DFT results

Calculations on RbNdO2 [R-3m] with r2SCAN yield a Pugh ratio (K/G) of 1.78, a compressional wave velocity of 4.85 km/s, a transverse speed of sound of 2.75 km/s, an average speed of sound of 3.06 km/s, a Debye characteristic temperature of 342 K and a glass limit of κ_lat of 0.81 W m-1 K-1.
Calculations on Y2IrAu [Fm-3m] with r2SCAN (remark: metallic, and in good metals electrons carry most of the heat) yield a Pugh ratio (K/G) of 3.10, a compressional wave velocity of 3.89 km/s, a transverse speed of sound of 1.85 km/s, an average speed of sound of 2.08 km/s, a Debye characteristic temperature of 223 K and a glass limit of κ_lat of 0.55 W m-1 K-1.
With r2SCAN, we obtain for Mn2Pd3Cu [Pmmm] (remark: metallic, and in good metals electrons carry most of the heat) a Pugh ratio (K/G) of 2.37, a compressional wave velocity of 4.97 km/s, a transverse speed of sound of 2.58 km/s, an average speed of sound of 2.89 km/s, a Debye characteristic temperature of 355 K and a glass limit of κ_lat of 0.96 W m-1 K-1.
Calculations on ScAg8Zn2 [C2/m] with r2SCAN (remark: metallic, and in good metals electrons carry most of the heat) yield a Pugh ratio (K/G) of 3.49, a compressional wave velocity of 3.91 km/s, a transverse speed of sound of 1.78 km/s, an average speed of sound of 2.01 km/s, a Debye characteristic temperature of 233 K and a glass limit of κ_lat of 0.63 W m-1 K-1.
With r2SCAN+U, we obtain for CoCO3 [Pnma] a Pugh ratio (K/G) of 2.47, a compressional wave velocity of 6.91 km/s, a transverse speed of sound of 3.54 km/s, an average speed of sound of 3.97 km/s, a Debye characteristic temperature of 555 K and a glass limit of κ_lat of 1.7 W m-1 K-1.
With r2SCAN+rVV10, we obtain for GaSe [C2/m] a Pugh ratio (K/G) of 1.62, a compressional wave velocity of 2.99 km/s, a transverse speed of sound of 1.74 km/s, an average speed of sound of 1.93 km/s, a Debye characteristic temperature of 197 K and a glass limit of κ_lat of 0.42 W m-1 K-1. Measurements on GaSe (hexagonal, P63/mmc) find a Debye temperature of 190 K (0 K).
With r2SCAN, we obtain for TiTaGe2Sb2 [P4mm] (remark: metallic, and in good metals electrons carry most of the heat) a Pugh ratio (K/G) of 1.40, a compressional wave velocity of 5.13 km/s, a transverse speed of sound of 3.10 km/s, an average speed of sound of 3.43 km/s, a Debye characteristic temperature of 384 K and a glass limit of κ_lat of 0.89 W m-1 K-1.
Calculations on ordered CdTe0.75Se0.25 [Pmm2] with r2SCAN+rVV10 yield a Pugh ratio (K/G) of 3.26, a compressional wave velocity of 3.32 km/s, a transverse speed of sound of 1.55 km/s, an average speed of sound of 1.74 km/s, a Debye characteristic temperature of 162 K and a glass limit of κ_lat of 0.35 W m-1 K-1.
Calculations on TiTaPd2 [P4/mmm] with r2SCAN (remark: metallic, and in good metals electrons carry most of the heat) yield a Pugh ratio (K/G) of 2.65, a compressional wave velocity of 4.99 km/s, a transverse speed of sound of 2.50 km/s, an average speed of sound of 2.80 km/s, a Debye characteristic temperature of 333 K and a glass limit of κ_lat of 0.88 W m-1 K-1.
With r2SCAN, we obtain for BaSr2F7 [C2/m] a Pugh ratio (K/G) of 2.95, a compressional wave velocity of 4.54 km/s, a transverse speed of sound of 2.19 km/s, an average speed of sound of 2.47 km/s, a Debye characteristic temperature of 282 K and a glass limit of κ_lat of 0.73 W m-1 K-1.
Calculations on Sr6CaMg2 [C2/m] with r2SCAN (remark: metallic, and in good metals electrons carry most of the heat) yield a Pugh ratio (K/G) of 2.32, a compressional wave velocity of 3.08 km/s, a transverse speed of sound of 1.61 km/s, an average speed of sound of 1.81 km/s, a Debye characteristic temperature of 150 K and a glass limit of κ_lat of 0.27 W m-1 K-1.
With r2SCAN, we obtain for Ti3Fe8In [R3m] (remark: metallic, and in good metals electrons carry most of the heat) a Pugh ratio (K/G) of 1.63, a compressional wave velocity of 5.93 km/s, a transverse speed of sound of 3.44 km/s, an average speed of sound of 3.82 km/s, a Debye characteristic temperature of 477 K and a glass limit of κ_lat of 1.3 W m-1 K-1.
Calculations on Mn2PtSe6 [C2/m] with r2SCAN+rVV10 yield a Pugh ratio (K/G) of 1.88, a compressional wave velocity of 3.07 km/s, a transverse speed of sound of 1.72 km/s, an average speed of sound of 1.91 km/s, a Debye characteristic temperature of 203 K and a glass limit of κ_lat of 0.46 W m-1 K-1.
Calculations on monoclinic Li2CO3 with r2SCAN yield a Pugh ratio (K/G) of 2.21, a compressional wave velocity of 6.73 km/s, a transverse speed of sound of 3.57 km/s, an average speed of sound of 3.99 km/s, a Debye characteristic temperature of 558 K and a glass limit of κ_lat of 1.7 W m-1 K-1.
Calculations on C10H8Cl2MnN2 [Pban] with r2SCAN+rVV10 yield a Pugh ratio (K/G) of 3.02, a compressional wave velocity of 4.53 km/s, a transverse speed of sound of 2.17 km/s, an average speed of sound of 2.44 km/s, a Debye characteristic temperature of 328 K and a glass limit of κ_lat of 1.0 W m-1 K-1.
With r2SCAN, we obtain for SmPdPb [P-62m] (remark: metallic, and in good metals electrons carry most of the heat) a Pugh ratio (K/G) of 2.58, a compressional wave velocity of 3.52 km/s, a transverse speed of sound of 1.78 km/s, an average speed of sound of 2.00 km/s, a Debye characteristic temperature of 208 K and a glass limit of κ_lat of 0.48 W m-1 K-1.